Fe6Mn6Zn11O32 [R-3m] was studied in r²SCAN+U, where its shear modulus equals 68 GPa and its Young's modulus equals 181 GPa. TiV2O7 [Pa-3] was studied in r²SCAN+U, where its shear modulus equals 38 GPa and its Young's modulus equals 96 GPa.